Calculated properties

single Ne atom on a freestanding 1H-MoSe2 monolayer with one Se vacancy in the top surface by r²SCAN+rVV10 (remark: bonds of the sheet break open; new bonds form within the sheet) -> zero-point correction to the energy relative to the free gas (at the transition state for passing through) 0.036 eV